DFT results

AgPt2S3 (P-3m1), element: Ag; r²SCAN, harmonic; r2SCAN rms vibrational amplitude of Ag per Cartesian direction at 298 K: 0.129 Å